Simulation summary

rev-vdW-DF2 gives NH2NH* dissociation to NHNH* + H* at the (111) surface of rhodium (remark: not checked against measurements) an energy of reaction with all species adsorbed separately of 0.27 eV.
optB88-vdW//rev-vdW-DF2 gives BHOH* dissociation to BOH* + H* at the (110) surface of tungsten (remark: not checked against measurements) an energy of reaction with all species adsorbed separately of -0.16 eV.
RPBE//rev-vdW-DF2 predicts that cyclo[CCH(O)CH2CH2CHCH]* → cyclo[CCH(O)CH2CHCHCH]* + H* on Ru(10-11) (remark: not checked against measurements) has an energy of reaction with all species adsorbed separately of -0.32 eV.
ωB97M-V//r2SCAN+rVV10 predicts that the reaction SiH2CH3* → SiH* + CH4(g) (elimination from an adsorbed fragment; the group's CH3 leaves with one of its own H atoms) at the two atoms of one dimer (Si-SiH2CH3 and Si-H) on otherwise hydrogen-terminated Si(001) 2x1 surface (2.36 nm² supercell) (remark: not checked against measurements) has a ΔE to the non-interacting products (reaction energy) of 1.85 eV, a ΔE_rxn (adsorbed products, before desorption) of 1.70 eV and a product desorption energy of 0.15 eV.
rev-vdW-DF2//r2SCAN+rVV10 predicts that the ligand transfer O* + NbF5 → O-NbF4* + F*, which hands F to a top Hf atom (originally bonded to 5 O) on clean surface of amorphous HfO2 (1.19 nm² supercell) (remark: not checked against measurements; one patch of a glass that a learned potential made) has an energy of the product relative to the separated reactants of -2.89 eV.
r2SCAN+rVV10//rev-vdW-DF2 gives the reaction CH2NH* → CHNH* + H* on Si-terminated HfSi(210) (axes b < c < a) (remark: not checked against measurements) an energy of reaction with all species adsorbed separately of 0.24 eV.
RPBE//rev-vdW-DF2 gives the reaction Ti(N(CH3)2)(NH2)(Cp)* → Ti(N(CH3)2)(Cp)* + NH2* on N/Ti-terminated TiN(100) (remark: this method puts whole depositions too far uphill) an energy of reaction with all species adsorbed separately of 0.88 eV.
optB88-vdW//r2SCAN+rVV10 predicts that the reaction [CH2O3S]H* + RuO4 → [CH2O3S]ORuO2(OH)* at a full inhibitor layer of methanesulfonic acid (bound by MeSO3H + OH* → CH3SO3* + H2O; 0.7 per nm²) on methylated a-SiO2 representing SiOCH, with surface densities of 2.8 nm⁻² for Si-CH3 and 1.4 nm⁻² for OH (surface cell area 1.45 nm²) (remark: not checked against measurements; one patch of a glass that a learned potential made; the slab may have a lower form) has a final-state energy with products adsorbed, relative to reactants at infinite separation of -0.67 eV.
ωB97M-V//r2SCAN+rVV10 predicts that the reaction N-H* + Ru(chd)(CO)3 → N-Ru(CO)3(chd·H)* (with further changes of bonds; Ru(chd)(CO)3 = tricarbonyl(1,3-cyclohexadiene)ruthenium) on (3 NH2 + 1 NH3) per 4 top Al atoms on AlN(0001) (surface cell area 1.00 nm²) (remark: not checked against measurements; includes a surface proton's move; other bonds change too; the polar slab has an unscreened field) has a final-state energy with products adsorbed, relative to reactants at infinite separation of 1.42 eV.
RPBE//rev-vdW-DF2 gives HCOOH* dissociation to COOH* + H* at the (111) surface of nickel (remark: not checked against measurements) an energy of reaction with all species adsorbed separately of -0.18 eV.
optB88-vdW//rev-vdW-DF2 predicts that breakdown of MoO(C2H4)Cl3 already adsorbed on molybdenum (110) into MoOCl3* and C2H4* (remark: this method puts whole depositions too far uphill) has an energy of reaction with all species adsorbed separately of -0.73 eV.
rev-vdW-DF2 predicts that CHNH2* → NH2* + CH* on TiSi(210) (Si-term., b < c < a) (remark: not checked against measurements) has an energy of reaction with all species adsorbed separately of -0.12 eV.
RPBE//rev-vdW-DF2 predicts that the formation of Ir* and F* from IrF* on the Ir(111) surface with C preadsorbed at an areal density of 3.9 nm⁻² (supercell area of 1.03 nm²) (remark: this method puts whole depositions too far uphill; the search may have missed a lower arrangement of the layer) has an energy of reaction with all species adsorbed separately of 1.52 eV.
RPBE//r2SCAN+rVV10 gives the etch step HF(g) → F (on 1 Mg) + H (on 1 O) (HF splitting its H-F bond, starting over Mg and O) on bare MgO(100) (1.41 nm² cell) (remark: not checked against measurements) an energy change on forming the product from the separated reactants of -0.67 eV.
RPBE//rev-vdW-DF2 predicts that the reaction HMe-amd* → Me-amd* + H* on Ni/Si-terminated NiSi(111) (HMe-amd: N,N'-dimethylacetamidine, Me-amd: N,N'-dimethylacetamidinate) (remark: not checked against measurements) has an energy of reaction with all species adsorbed separately of -0.48 eV.
r2SCAN+rVV10 predicts that the reaction Br* + H* → HBr(g) (recombinative desorption) at neighbouring atoms of two dimers in one row (Ge-Br and Ge-H) on otherwise hydrogen-terminated Si(001) 2x1 surface (2.36 nm² supercell) (remark: not checked against measurements) has a ΔE to the non-interacting products (reaction energy) of 2.57 eV.